Calculated properties

When bismuth impurity at the CSL Σ5 (210)[001] symmetric tilt boundary in fcc copper (solute coverage of one atom per 0.86 nm²) is calculated with DFT (r2SCAN) (remark: not checked against measurements), the segregation energy to the free surface, referenced to a substitutional solute in bulk Cu, without solute migration to another surface site after cleavage (negative favours segregation) is -3.27 eV.
We ran DFT (r2SCAN) on a Zn atom (bonded to 4 O; 3.54 Å from the defect) at an O vacancy (charge 0; the missing O was bonded to 1 In, 1 Ga and 1 Zn; nearest metals Zn at 2.2 Å, In at 2.2 Å, Ga at 2.6 Å, Zn at 3.2 Å and Zn at 3.3 Å) in low-density a-InGaZnO₄ (ρ = 5.53 g/cm³) (remark: such values missed their lab check; a learned potential made the glass; it may ionize in a larger cell) and found that its C_Q (e²qQ/h) of ⁶⁷Zn is 29.3 MHz and its quadrupolar asymmetry is 0.60.
We ran DFT-PBEsol on PdCd (P4/mmm, tetragonal) (remark: not checked against measurements) and found that its areal ballistic conductance for transport normal to the (001) plane is 0.840 ×10¹⁵ S/m², its areal ballistic conductance for transport normal to the (100) plane is 0.610 ×10¹⁵ S/m², its areal ballistic conductance for transport normal to the (110) plane is 0.520 ×10¹⁵ S/m², its areal ballistic conductance for transport normal to the (101) plane is 0.640 ×10¹⁵ S/m², its areal ballistic conductance for transport normal to the (111) plane is 0.615 ×10¹⁵ S/m² and its average Sharvin conductance per unit area over all plane orientations is 0.643 ×10¹⁵ S/m².
When a surface O atom (bonded to 2 Hf, and to B of the adsorbate; level with the adsorbate-free surface's top heavy atom) beside intact adsorbed BCl3 on bare m-HfO₂(1̄11) surface (adsorbed at a surface density of 0.76 × 10¹⁴ per cm²) is calculated with r²SCAN+rVV10, the shortest O–Hf bond length is 2.10 angstrom, the distance from O to its farthest bonded Hf neighbor is 2.19 angstrom and the distance from surface O to the bonded B atom of the adsorbate is 1.37 angstrom.
We ran PBEsol ΔSCF on r²SCAN+rVV10 geometries on a surface O atom (bonded to Si, and to Hf of the adsorbate; accepting an H bond from O; 0.4 Å above the adsorbate-free surface's top heavy atom) beside reacted HfCp(NMe2)3 (turned into C11H25HfN3 (with H2 from the slab, on O)) on α-quartz SiO₂(0001) with a geminal silanol density of 9.7 nm⁻² (adsorbed at a surface density of 0.70 × 10¹⁴ per cm²) (remark: its lab check passed, but had no case like this; other products may be lower) and found that its O 1s XPS peak position on a binding-energy scale zeroed at the adsorbate-free surface's vacuum level and calibrated with one measured line is 536.61 eV and its O 1s binding energy shift relative to the substrate peak is -1.37 eV.
We ran PBE0-D3(BJ) on gaseous MoOCl4 and found that its d(Mo-Cl), central atom to ligand is 2.278 angstrom, its d(Mo-O), central atom to ligand is 1.633 angstrom, its intrinsic atomic orbital (IAO) charge on the central Mo is 1.46 e and its partial atomic charge of the central Mo by Bader partitioning is 2.42 e.
We ran DD-RSH-CAM on a substitutional As impurity at the Si site (AsSi) in beta-silicon nitride (remark: this charge state isn't settled) and found that its dNN(As–N) at q = +1 is 1.76 angstrom, its arsenic displacement from the lattice site in the +1 charge state is 0.01 angstrom, its dNN(As–N) at q = -1 is 1.84 angstrom, its arsenic displacement from the lattice site in the -1 charge state is 1.49 angstrom, its dNN(As–N) at q = -3 is 1.91 angstrom and its arsenic displacement from the lattice site in the -3 charge state is 1.90 angstrom.
We ran B2GP-PLYP-D3(BJ)//ωB97X-D3(BJ) on the fragmentation of an isolated RuH(PF₃)₄ molecule into RuH(PF₃)₃⁻ and PF₃ upon electron attachment (remark: not checked against measurements) and found that its thermodynamic energy threshold E_thr at 0 K is -1.18 eV.
We ran PBE0-D3(BJ)//ωB97X-D3(BJ) on the dissociative attachment of a free electron to RhFCl (gas phase, products RhCl⁻ and F) (remark: not checked against measurements) and found that its thermodynamic energy threshold E_thr at 0 K is 2.45 eV.
When a vacuum-separated ZrO₂ (1̄01) slab containing 8 cation layers and constructed from the monoclinic structure (space group P21/c) (2 H₂O adsorbed on each surface per 35 Å² cell) is calculated with PBEsol on r²SCAN+rVV10 geometries (remark: not checked against measurements; sensitive to the arrangement of H), the vacuum-level difference ΔE_vac between the two sides (absolute value) is 0.00 eV.
When gaseous InH(OMe)2 (name: hydridodimethoxoindium) is calculated with ωB97X-D3(BJ), the net atomic charge of indium in the Hirshfeld scheme is 0.72 e, the Hirshfeld atomic charge of the terminal H on the In centre is -0.10 e and the Hirshfeld fragment charge of each methoxido ligand is -0.31 e.
When a free-standing 1.33 nm diameter [111] nanowire of RhAl (Pm-3m) (54 atoms per repeat, as Al27Rh27, 300 K, current along the wire) is calculated with DFT (r2SCAN) (remark: not checked against measurements), the ballistic conductance at E − EF = -0.2 eV is 5.32 G₀, the ballistic conductance at E − EF = -0.1 eV is 5.05 G₀, the ballistic conductance at E − EF = +0.1 eV is 7.20 G₀ and the ballistic conductance at E − EF = +0.2 eV is 5.07 G₀.
When interstitial nitrogen at the commensurate Ru(0001)/NiAl(110) interface (Γ = 1/0.93 atoms/nm², 8:15 interface supercell, twisted by 30°, Ru lattice strained -0.2% and -2.2%) is calculated with DFT (r2SCAN) (remark: not checked against measurements; an idealized interface, with no sites tried inside the Ru; the conductor would break within itself first), the free-surface segregation energy from an interstitial site in bulk NiAl (negative if bound) (solute on the Ru fracture surface) is -2.52 eV.
We ran LAK + Boltzmann transport on the (110) surface of fluorite CoSi₂ with one O adatom per cell (in-plane cell area 120 Å²) (remark: the same calculation in r2SCAN missed its lab check on pure metals; the bare face reconstructs in this cell) and found that its diffuse scattering fraction 1 - p (0 for specular scattering) is 0.454, its thickness-normalized surface resistivity contribution, Δρ·t per surface, thick film, current-direction average is 7.98 μΩ cm nm, its resistivity size-effect coefficient per surface, Δρ × t, thick-film limit, transport along [11̄0] is 5.74 μΩ cm nm, its resistivity size-effect coefficient per surface, Δρ × t, thick-film limit, transport along [001] is 10.29 μΩ cm nm, its diffuse scattering cross section per defect is 19.0 Å² and its excess ρ·t over the clean surface for a normalized defect density of 1 nm⁻² is 3.33 μΩ cm nm.
We ran ωB97M(2)//PBE0-D3(BJ) on the gas-phase reaction Hf(MeCp)H3 → Hf(MeCp)H2 + H (remark: not checked against measurements) and found that its bond dissociation enthalpy at 298 K is 333.4 kJ mol⁻¹.
We ran r²SCAN+rVV10 on the etch step SF4(g) → F (on 1 Al) + SF3 (near the surface, with no covalent bond to it), where the SF3 is held as a cation (SF4 breaking its S-F bond) on clean α-Al₂O₃(0001) surface (1.37 nm² supercell) (remark: so low a frequency is only rough) and found that its lower bound on the wavenumber of the unstable (imaginary) mode at the TS is 133 cm-1.